* Co7Rh in Fm-3m, No. 225: HSE06 (remark: doubtful: the run may have ended in a false, metastable or unconverged electronic or spin state) near-Fermi-level density of states (DOS, window half-width ≈ 0.2 eV) 0.436 states/eV per atom, spin polarization ratio near the Fermi energy -51.53 %, largest local magnetic moment (spin contribution) 2.080 μB
* AgBaCaCu in Amm2, No. 38, constrained to the BaCaAuAg lattice: HSE06 near-Fermi-level density of states (DOS, window half-width ≈ 0.2 eV) 0.571 states/eV per atom, mean Fermi speed 4.658 10⁵ m/s
* C3HfTiW in Imm2, No. 44: HSE06 near-Fermi-level density of states (DOS, window half-width ≈ 0.2 eV) 0.239 states/eV per atom
* W6AlSi in Pm-3: LDA near-Fermi-level density of states (DOS, window half-width ≈ 0.2 eV) 0.430 states/eV per atom
* NbS2Se2Sn in P-3m1, No. 164, (0001) in-plane biaxial strain of -2.4%: LDA near-Fermi-level density of states (DOS, window half-width ≈ 0.2 eV) 0.324 states/eV per atom, E_strained − E_unstrained 13.14 meV atom⁻¹, half-trace of the in-plane stress tensor (compression negative) -4.255 GPa
* LiPt2Ru in P4/mmm, No. 123, constrained to the RuPt2Au lattice: HSE06 near-Fermi-level density of states (DOS, window half-width ≈ 0.2 eV) 0.681 states/eV per atom, mean Fermi speed 4.860 10⁵ m/s
* fluorite-type platinum dialuminide, -1.2% uniaxial strain parallel to [001]: LAK near-Fermi-level density of states (DOS, window half-width ≈ 0.2 eV) 0.378 states/eV per atom, mean Fermi speed 10.37 10⁵ m/s, E_strained − E_unstrained 0.780 meV atom⁻¹, σ_uniaxial (tensile > 0) -1.188 GPa
* SbScZn2 in I4/mmm, No. 139: HSE06 near-Fermi-level density of states (DOS, window half-width ≈ 0.2 eV) 0.483 states/eV per atom, mean Fermi speed 7.197 10⁵ m/s
* AsNi6Si in P4/mmm, No. 123, constrained to the Ni6SiSb lattice: r²SCAN (remark: doubtful: the average over energy may be far from the value at the Fermi level itself, and can even change the other way) near-Fermi-level density of states (DOS, window half-width ≈ 0.2 eV) 0.681 states/eV per atom
* PbPd5 in R32, No. 155: HSE06 near-Fermi-level density of states (DOS, window half-width ≈ 0.2 eV) 0.411 states/eV per atom
* V3In in Pm-3n, at 6 GPa: WC near-Fermi-level density of states (DOS, window half-width ≈ 0.2 eV) 1.931 states/eV per atom
* Mo2NbSi6 in C222, No. 21, (001) in-plane biaxial strain of -2%: PBEsol near-Fermi-level density of states (DOS, window half-width ≈ 0.2 eV) 0.301 states/eV per atom, E_strained − E_unstrained 16.08 meV atom⁻¹, half-trace of the in-plane stress tensor (compression negative) -9.818 GPa